Computed values

| crystal | space group | theory | result |
|---|---|---|---|
| NbFeGe | Amm2 | DFT-r2SCAN | PDOS(EF) of niobium 4d orbitals per eV per atom of Nb 0.70; PDOS(EF) of iron 3d orbitals per eV per atom of Fe 0.65; PDOS(EF) of germanium 4s orbitals per eV per atom of Ge 0.011; PDOS(EF) of germanium 4p orbitals per eV per atom of Ge 0.11 |
| Au₂ZrGe | P4/mmm | DFT-r2SCAN | PDOS(EF) of gold 5d orbitals per eV per atom of Au 0.11; PDOS(EF) of zirconium 4d orbitals per eV per atom of Zr 0.63; PDOS(EF) of germanium 4s orbitals per eV per atom of Ge 0.012; PDOS(EF) of germanium 4p orbitals per eV per atom of Ge 0.14 |
| Ba₃Zn₄Si₄ | Immm | DFT-r2SCAN | PDOS(EF) of barium 5d orbitals per eV per atom of Ba 0.39; PDOS(EF) of zinc 3d orbitals per eV per atom of Zn 0.007; PDOS(EF) of silicon 3p orbitals per eV per atom of Si 0.22 |
| Zr₂Te | C2/m | DFT-r2SCAN | PDOS(EF) of zirconium 4d orbitals per eV per atom of Zr 0.66; PDOS(EF) of tellurium 5s orbitals per eV per atom of Te 0.007; PDOS(EF) of tellurium 5p orbitals per eV per atom of Te 0.046 |
| La₃Ge₅ | Cmcm | DFT-r2SCAN | PDOS(EF) of lanthanum 5d orbitals per eV per atom of La 0.68; PDOS(EF) of lanthanum 4f orbitals per eV per atom of La 0.19; PDOS(EF) of germanium 4s orbitals per eV per atom of Ge 0.065; PDOS(EF) of germanium 4p orbitals per eV per atom of Ge 0.39 |
| NiPdSi2 | Pmc21 | DFT-r2SCAN | PDOS(EF) of nickel 3d orbitals per eV per atom of Ni 0.27; PDOS(EF) of palladium 4d orbitals per eV per atom of Pd 0.15; PDOS(EF) of silicon 3p orbitals per eV per atom of Si 0.20 |
| Y₃Rh₇P₄ | C2/m | DFT-r2SCAN | PDOS(EF) of yttrium 4d orbitals per eV per atom of Y 0.40; PDOS(EF) of rhodium 4d orbitals per eV per atom of Rh 0.69; PDOS(EF) of phosphorus 3p orbitals per eV per atom of P 0.39 |
| Sr₄Pd₂Bi₅ | P2/m | r2SCAN+rVV10 | PDOS(EF) of strontium 4d orbitals per eV per atom of Sr 0.25; PDOS(EF) of palladium 4d orbitals per eV per atom of Pd 0.19; PDOS(EF) of bismuth 6s orbitals per eV per atom of Bi 0.025; PDOS(EF) of bismuth 6p orbitals per eV per atom of Bi 0.45 |